Calculated properties

Compound  Symmetry  Functional  Remark  Result
MoS2–WS2 alloy (5% WS2) with niobium and oxygen doping levels of 10^20.6 and 10^16.3 cm⁻³, respectively, grown at 1100 °C (anion share 0.75, hydrogen pressure 10^−4 bar) and post-annealed at 675 °C  -  Ours   (r2SCAN)  hydrogen from H2 or its compound with the anion, whichever gives it the lower chemical potential; in holes, at the solubility limit  log10 of the maximum achievable doping in cm⁻³ 20.85
Ba3AgSbO6  R-3c  r2SCAN  -  magnetic moment 0.0 μB/atom
CuCdI3  P-31m  r2SCAN+rVV10  -  D_calc 5.69 g/cc; energy relative to the most stable decomposition products 29 meV/atom; cohesive energy Ec 2.44 eV per atom
K6PCl3  R3  r2SCAN+rVV10  -  formation enthalpy -1.4 eV per atom